Compound  System  Functional  Remark  Result
amorphous InGaZnO4  In atom (bonded to 5 O; 3.88 Å from the defect) at an O vacancy (charge +2; the missing O was bonded to 1 Ga and 3 Zn; nearest metals Zn at 2.1 Å, Zn at 2.6 Å, Zn at 2.7 Å, Ga at 2.9 Å and In at 3.5 Å)  r²SCAN  such values missed their lab check, which had only other elements; a learned potential made the glass  ¹¹⁵In NQCC (C_Q) 269 MHz; quadrupolar asymmetry parameter η_Q 0.26
amorphous mixed oxide of indium, gallium and zinc in the atomic proportions 2:2:1  In atom (bonded to 6 O at 2.06 to 2.45 Å) (the lower in coupling of 2 such), defect-free, quenched sample 6  HSE06 on r2SCAN geometries  such values missed their lab check, which had only other elements; a learned potential made the glass  ¹¹⁵In NQCC (C_Q) -208 MHz